First-principles data

| Formula | Symmetry | Case | Method | Theoretical band-gap energy [eV] | expt. |
|---|---|---|---|---|---|
| Ag5ZrLu4 | P4/mmm | +1.8% [001]/[110] shear strain | r2SCAN meta-GGA | 0.00 | - |
| NbTi2Se3Te3 | P3m1 | keeping the Hf2NbSe3Te3 lattice | HSE06 hybrid DFT | 0.00 | - |
| Ni2Sc2Se7 | Fd-3m | - | HSE06 hybrid DFT | 0.00 | - |
| cubic NaTaO3 | Pm-3m | - | HSE06 hybrid DFT | 3.69 | NaTaO3 (orthorhombic, Pnma): band gap 4.1 eV (direct) |
| Cu2LuLaO5 | Cm | [010] axis strained uniaxially by +3.6% | DFT (PBEsol) | 0.00 | - |
| infinite-layer CuSrO2 | P4/mmm | [001] axis strained uniaxially by +0.75% | HISS | 0.00 | unstrained CuSrO2 (phase not stated): optical gap 1.8 eV (charge-transfer gap) |
| CuPd2Zr | I4/mmm | under biaxial strain of -4.5% in the (110) plane | MS2 | 0.00 | - |
| Nb3Hf2Te4 | Cm | - | HSE06 hybrid DFT | 0.00 | - |